DFT results

Formula & Theory & Remark & Result \\
\hline
Ru adatom on Ru(10-10) & DFT (PBEsol) & functionals disagree on its spin & shortest distance to an Ru atom at the most stable adsorption site 2.49 Å; h_ad at the global-minimum site (zero at the clean surface's outermost atom) 1.43 Å; Bader charge at the most stable site -0.04 e; adatom spin moment magnitude (Hirshfeld) at the preferred adsorption site 0.00 Bohr magnetons \\
isolated Cu adatom on 2 ML of pseudomorphic Ru on Rh(111) & DFT (PBEsol) & the added element's arrangement is assumed & minimum adatom–Ru distance at the TS of the lowest-barrier hop 2.43 Å; h_TS of the easiest hop (zero at the clean surface's outermost atom) 1.98 Å; Bader charge at the saddle point for the most favorable hop 0.06 e; abs(μ_spin) on the adatom (Hirshfeld, easiest-hop saddle) 0.00 Bohr magnetons \\